Computed values

Calculations on *RuOF → *RuO + *F over Ru(0001) with harmonic transition-state theory on r²SCAN+rVV10//rev-vdW-DF2 (remark: the same calculation in rev-vdW-DF2 missed its lab check on barriers) yield a decadic logarithm of the forward rate coefficient in s⁻¹ at 200 °C of 4.6, a decadic logarithm of the forward rate coefficient in s⁻¹ at 300 °C of 6.0, a decadic logarithm of the forward rate coefficient in s⁻¹ at 400 °C of 7.0 and a log10 of the reverse rate constant in s⁻¹ at 300 °C, per site at unit coverages of 9.0.